First-principles data

Within optB86b-vdW, HfZrOCl2 [P3m1, trigonal] is found to have a density of 6.64 g/cm³ and a states at Fermi level of 0.50 per eV per atom.
Within r2SCAN+D4, Hg3Sb2F12 [P-1] is found to have a density of 5.62 g/cm³.
Within at 0 K, r2SCAN, Sr2MgMoN4 [I-4, tetragonal] is found to have a largest clamped Pockels coefficient r of 7.94 pm/V, a largest clamped n³r of 103.5 pm/V and a clamped n³r over the permittivity along the field in the best direction of 4.77 pm/V.
Within DFT (r2SCAN), CuGaGe2N4 [I-4, tetragonal] is found to have a density of 6.25 g/cm³, an energy above competing phases of 66 meV/atom and a cohesive energy of 4.40 eV/atom.
Lu6(BO3)4(CO3)2(C2O4) [P21/c, monoclinic] (gap: HSE06, wavelength: 420, thickness: 500) was studied in r2SCAN with independent particles and HSE06's gap, at 420 nm, where its refractive index at 420 nm, if that lies below the direct gap equals 1.74 and its birefringence at 420 nm, if that lies below the direct gap equals 0.037.
Within DFT (r2SCAN), SrThO3 [R3c, rhombohedral] is found to have a highest vibration at Γ, without the longitudinal shift of 667 cm⁻¹, a scattering efficiency of the strongest Raman line between 120 and 400 cm⁻¹ of 46.9 10⁻⁹ per cm and steradian, a scattering efficiency of all the Raman lines between 120 and 400 cm⁻¹, longitudinal ones aside of 213.0 10⁻⁹ per cm and steradian and a share of the strongest Raman line between 120 and 400 cm⁻¹ in the spectrum's area of 22 %.
Within DFT (r2SCAN), Ca4Ga3Si5 [Fmm2] is found to have a share of sunlight that a flat surface absorbs of 50 %, a plasmonic quality −ε1/ε2 at 555 nm of 0.00, a reflectance at 555 nm of 29 %, a transmittance of daylight through a film 10 nm thick of 52 %, a contrast of the reflectance between polarisations at 555 nm of 8 points and a ratio of the second-greatest to the greatest of the three principal plasma energies of 0.98.
Ca2Mg4Cd5 [Ibam] was studied in DFT (r2SCAN), where its magnetic moment equals 0.00 μB/atom.